{"compound": "MoSTe", "space_group": "P-6m2", "system": "Sb substituting for Te, 1 in 8", "method": "r²SCAN+D3(BJ)", "theoretical E_LUMO − E_HOMO [eV]": 0.000}
{"compound": "GaCdAgTeSe2", "space_group": "No. 9", "method": "r²SCAN", "atomic volume [Å³ per atom]": 28.1}
{"compound": "Sc2Rh5B2Ge", "space_group": "P4/mbm", "system": "Ta substituting for Sc, 1 in 8", "method": "rev-vdW-DF2", "DOS within ~0.4 eV of EF [states/eV per atom]": 0.312}
{"compound": "NiSn", "space_group": "P63/mmc", "system": "(11-20) surface, 13.7 Å film", "method": "GGA-PBEsol", "electron work function [eV]": 4.58}
{"compound": "hafnium platinum oxide (HfPt2O6)", "space_group": "No. 162", "system": "(10-11) slab, 12.5 Å film", "method": "HSE", "electron affinity [eV]": 5.36}
{"compound": "ilmenite-type calcium stannate", "system": "gallium atom occupying a tin lattice site, 25% Ga", "method": "revTPSS", "M_tot per cell [μ_B]": 1, "largest on-site spin moment [μ_B]": 0.151}
{"compound": "Au4AgSn", "space_group": "C2/m", "system": "(100) surface, 9.6 Å film", "method": "HSE", "remark": "doubtful: it includes the strain energy of another functional's geometry", "surface energy γ [J m⁻²]": 0.65}
{"compound": "cesium thallium chloride (CsTlCl2)", "space_group": "No. 160", "method": "r²SCAN", "Hill-averaged shear modulus GH [GPa]": 6.05, "Hill-averaged Young's modulus [GPa]": 16.31, "c11 [GPa]": 22.08, "c12 [GPa]": 14.35}
{"compound": "YClBr2", "space_group": "No. 12", "system": "two-dimensional (2D) nanosheet, 5 layers", "method": "optPBE-vdW", "ionization potential [eV]": 7.57}
{"compound": "InBP2", "space_group": "No. 160", "method": "r²SCAN", "a-axis length [angstrom]": 3.674, "lattice parameter c [angstrom]": 37.52, "mass per unit volume [g/cm3]": 4.261, "mean nearest-neighbour (NN) spacing [angstrom]": 2.162, "closest atom–atom distance [angstrom]": 1.944}
{"compound": "L12 Pd3V (111)", "system": "8.9 Å film", "method": "r²SCAN+rVV10", "DOS within ~0.2 eV of EF [states/eV per atom]": 0.865, "degree of spin polarisation around EF [%]": 44.87, "largest on-site spin moment [μ_B]": 2.079}
{"compound": "tantalum tungsten molybdenum carbide (TaWMo2C4)", "space_group": "No. 156", "system": "boron atom occupying a carbon lattice site (next to 3 Ta and 3 W), 1 in 16", "method": "r²SCAN", "a-axis length [angstrom]": 2.945, "lattice parameter c [angstrom]": 11.39, "mean dopant-site bond length (CN = 6) [angstrom]": 2.244, "lattice volume change on a per-atom basis [%]": 0.620}